Compound  Symmetry  Method  Shear modulus (Hill average) [GPa]  Young's modulus (Hill average) [GPa]  Elastic constant C11 [GPa]  Elastic constant C12 [GPa]  Elastic constant C13 [GPa]  Elastic constant C33 [GPa]
W2Ni  I4/mmm  PET-OMat-S (machine-learned potential)  57.70  160.8  287.1  248.2  202.9  392.9
TiVMoN3  P3m1  PET-OMAD-S (machine-learned potential)  129.5  339.4  472.9  178.6  237.9  439.4